Computed values

According to transition-state theory on HSE06-D3(BJ)//r²SCAN+rVV10, tetrakis(dimethylamido)hafnium adsorbed on a full inhibitor layer of acetic acid (bound by AcOH + NH2* → C2H3O2* + NH3; 4.3 per nm²) on a-Si3N4 with 4.3 NH2/nm² and 4.3 NH/nm² (1.16 nm² periodic slab model) (remark: not checked against measurements; one patch of a glass that a learned potential made; the slab has a lower form; with estimated vibrations) has a Arrhenius activation energy of molecular desorption (250 °C) of 0.72 eV, a log10 of the rate constant of molecular desorption in s⁻¹ (150 °C) of 10.6 and a log10 of the rate constant of molecular desorption in s⁻¹ (250 °C) of 12.2.

According to transition-state theory on r²SCAN+rVV10, benzenethiol adsorbed on bare TiN(100) surface (1.16 nm² periodic slab model) (remark: not checked against measurements) has a Arrhenius activation energy of molecular desorption (250 °C) of 1.11 eV, a log10 of the prefactor of molecular desorption in s⁻¹ (250 °C) of 17.4, a log10 of the rate constant of molecular desorption in s⁻¹ (150 °C) of 4.2, a log10 of the rate constant of molecular desorption in s⁻¹ (250 °C) of 6.8, a log10 of the rate constant of molecular desorption in s⁻¹ (350 °C) of 8.5 and a log10 of the rate constant of molecular desorption in s⁻¹ (450 °C) of 9.7.

At the transition-state theory on optB88-vdW//r²SCAN+rVV10 level, trimethylgallium adsorbed on a full inhibitor layer of (dimethylamino)trimethylsilane (bound by SiMe3(NMe2) + H* → SiC3H9* + C2H7N; 2.7 per nm²), less one molecule per cell, on amorphous Al2O3 surface with an OH density of 7.2 nm⁻² (1.11 nm² periodic slab model) (remark: not checked against measurements; one patch of a glass that a learned potential made; the slab has a lower form; with estimated vibrations) shows a Arrhenius activation energy of molecular desorption (250 °C) of 1.30 eV, a log10 of the rate constant of molecular desorption in s⁻¹ (150 °C) of 4.3, a log10 of the rate constant of molecular desorption in s⁻¹ (250 °C) of 7.3 and a log10 of the rate constant of molecular desorption in s⁻¹ (350 °C) of 9.3.

At the transition-state theory on ωB97M-V//r²SCAN+rVV10 level, HfCl4 adsorbed on a full inhibitor layer of 3-hexyne (bound by hexyne + H* → C6H11*; 2.5 per nm²) on amorphous HfO2 surface with an OH density of 6.7 nm⁻² (1.19 nm² periodic slab model) (remark: not checked against measurements; one patch of a glass that a learned potential made; with estimated vibrations) shows a Arrhenius activation energy of molecular desorption (250 °C) of 1.94 eV, a log10 of the rate constant of molecular desorption in s⁻¹ (150 °C) of -5.8, a log10 of the rate constant of molecular desorption in s⁻¹ (250 °C) of -1.4 and a log10 of the rate constant of molecular desorption in s⁻¹ (350 °C) of 1.6.

According to transition-state theory on r²SCAN+rVV10, tetrakis(dimethylamido)hafnium adsorbed on a full inhibitor layer of bis(dimethylamino)dimethylsilane (bound by SiMe2(NMe2)2 → SiC6H17N2* + ½ H2; 2.0 per nm²), less one molecule per cell, on Mo (110), bare (1.54 nm² periodic slab model) (remark: not checked against measurements; the inhibitors move aside, over an unknown barrier; with estimated vibrations) has a Arrhenius activation energy of molecular desorption (250 °C) of 1.53 eV, a log10 of the prefactor of molecular desorption in s⁻¹ (250 °C) of 23.1, a log10 of the rate constant of molecular desorption in s⁻¹ (150 °C) of 4.9, a log10 of the rate constant of molecular desorption in s⁻¹ (250 °C) of 8.4 and a log10 of the rate constant of molecular desorption in s⁻¹ (350 °C) of 10.7.

According to transition-state theory on r²SCAN+rVV10, HfCl4 adsorbed on a full inhibitor layer of iodoethane (bound by EtI → C2H4* + I* + ½ H2; 2.5 per nm²) on bare Ru(0001) (1.57 nm² cell) (remark: not checked against measurements; the inhibitors move aside, over an unknown barrier; with estimated vibrations) has a Arrhenius activation energy of molecular desorption (250 °C) of 0.52 eV, a log10 of the prefactor of molecular desorption in s⁻¹ (250 °C) of 17.6, a log10 of the rate constant of molecular desorption in s⁻¹ (150 °C) of 11.4 and a log10 of the rate constant of molecular desorption in s⁻¹ (250 °C) of 12.6.

According to transition-state theory on optB88-vdW//r²SCAN+rVV10, HfCl4 adsorbed on a full inhibitor layer of (3-aminopropyl)triethoxysilane (bound by APTES + H* → SiC7H18NO2* + C2H6O; 1.4 per nm²) on amorphous SiO2 surface with an OH density of 4.1 nm⁻² (1.45 nm² periodic slab model) (remark: not checked against measurements; one patch of a glass that a learned potential made; the slab has a lower form; with estimated vibrations) has a Arrhenius activation energy of molecular desorption (250 °C) of 0.88 eV, a log10 of the rate constant of molecular desorption in s⁻¹ (150 °C) of 7.5, a log10 of the rate constant of molecular desorption in s⁻¹ (250 °C) of 9.5 and a log10 of the rate constant of molecular desorption in s⁻¹ (350 °C) of 10.8.

At the transition-state theory on r²SCAN+rVV10 level, bis(ethylcyclopentadienyl)ruthenium adsorbed on a full inhibitor layer of butylphosphonic acid (bound by BuPO3H2 + OH* → PC4H10O3* + H2O; 4.7 per nm²) on amorphous Ta2O5 surface with an OH density of 4.7 nm⁻² (1.27 nm² periodic slab model) (remark: not checked against measurements; one patch of a glass that a learned potential made; the slab has a lower form; with estimated vibrations) shows a Arrhenius activation energy of molecular desorption (250 °C) of 0.61 eV, a log10 of the prefactor of molecular desorption in s⁻¹ (250 °C) of 18.2, a log10 of the rate constant of molecular desorption in s⁻¹ (150 °C) of 10.9 and a log10 of the rate constant of molecular desorption in s⁻¹ (250 °C) of 12.3.

According to transition-state theory on optB88-vdW//r²SCAN+rVV10, MoCl5 adsorbed on a full inhibitor layer of (dimethylamino)trimethylsilane (bound by SiMe3(NMe2) → SiC3H9* + C2H6N*; 1.3 per nm²), less one molecule per cell, on bare C54-TiSi2(001) (1.57 nm² cell) (remark: not checked against measurements; the inhibitors move aside, over an unknown barrier; the slab has a lower form; with estimated vibrations) has a Arrhenius activation energy of molecular desorption (400 °C) of 7.15 eV, a log10 of the rate constant of molecular desorption in s⁻¹ (250 °C) of -49.6, a log10 of the rate constant of molecular desorption in s⁻¹ (400 °C) of -34.2 and a log10 of the rate constant of molecular desorption in s⁻¹ (550 °C) of -24.4.

At the transition-state theory on rev-vdW-DF2//r²SCAN+rVV10 level, butanethiol adsorbed on Co (0001), bare (0.84 nm² periodic slab model) (remark: this method missed its lab check on desorption) shows a Arrhenius activation energy of molecular desorption (250 °C) of 1.32 eV, a log10 of the rate constant of molecular desorption in s⁻¹ (150 °C) of 2.2, a log10 of the rate constant of molecular desorption in s⁻¹ (250 °C) of 5.2, a log10 of the rate constant of molecular desorption in s⁻¹ (350 °C) of 7.3 and a log10 of the rate constant of molecular desorption in s⁻¹ (450 °C) of 8.7.

At the transition-state theory on rev-vdW-DF2//r²SCAN+rVV10 level, tetraisopropoxohafnium adsorbed on Cu2O(100) with 5.6 bridging OH per nm² (a model of copper's native oxide) (1.43 nm² cell) (remark: not checked against measurements; crowded by its periodic images; includes a rearrangement of the surface) shows a Arrhenius activation energy of molecular desorption (250 °C) of 1.27 eV, a log10 of the rate constant of molecular desorption in s⁻¹ (150 °C) of 7.5, a log10 of the rate constant of molecular desorption in s⁻¹ (250 °C) of 10.4 and a log10 of the rate constant of molecular desorption in s⁻¹ (350 °C) of 12.3.

At the transition-state theory on rev-vdW-DF2//r²SCAN+rVV10 level, ZrCl4 adsorbed on a full inhibitor layer of (dimethylamino)trimethylsilane (bound by SiMe3(NMe2) → SiC5H14N* + ½ H2; 2.0 per nm²) on bare W(110) (1.48 nm² cell) (remark: not checked against measurements; the inhibitors move aside, over an unknown barrier; with estimated vibrations) shows a Arrhenius activation energy of molecular desorption (250 °C) of 1.36 eV, a log10 of the rate constant of molecular desorption in s⁻¹ (150 °C) of 1.5, a log10 of the rate constant of molecular desorption in s⁻¹ (250 °C) of 4.6 and a log10 of the rate constant of molecular desorption in s⁻¹ (350 °C) of 6.7.